Within r2SCAN+U, tetragonal CoO<sub>6</sub>PtTe in P4<sub>2</sub>nm, No. 102 is found to have a bulk-to-shear modulus ratio of 2.40, a longitudinal sound velocity v<sub>L</sub> of 6.39 km/s, a shear wave velocity of 3.31 km/s, a Debye velocity of 3.70 km/s, a characteristic Debye temperature Θ of 496 K and a minimum lattice thermal conductivity of 1.5 W m⁻¹ K⁻¹.
Within r2SCAN meta-GGA, cubic Mo<sub>2</sub>Y in Fd-3m, No. 227 (remark: metallic, and in good metals electrons carry most of the heat) is found to have a bulk-to-shear modulus ratio of 3.29, a longitudinal sound velocity v<sub>L</sub> of 5.13 km/s, a shear wave velocity of 2.38 km/s, a Debye velocity of 2.68 km/s, a characteristic Debye temperature Θ of 296 K and a minimum lattice thermal conductivity of 0.75 W m⁻¹ K⁻¹.
Within r2SCAN meta-GGA, tetragonal Mg<sub>3</sub>Sc<sub>12</sub>Zr in P4/mmm, No. 123 (remark: metallic, and in good metals electrons carry most of the heat) is found to have a bulk-to-shear modulus ratio of 1.73, a longitudinal sound velocity v<sub>L</sub> of 5.67 km/s, a shear wave velocity of 3.24 km/s, a Debye velocity of 3.60 km/s, a characteristic Debye temperature Θ of 369 K and a minimum lattice thermal conductivity of 0.80 W m⁻¹ K⁻¹.
Within r2SCAN+rVV10, SrCaAs2 in P-62m is found to have a bulk-to-shear modulus ratio of 1.72, a longitudinal sound velocity v<sub>L</sub> of 4.55 km/s, a shear wave velocity of 2.60 km/s, a Debye velocity of 2.89 km/s, a characteristic Debye temperature Θ of 282 K and a minimum lattice thermal conductivity of 0.58 W m⁻¹ K⁻¹.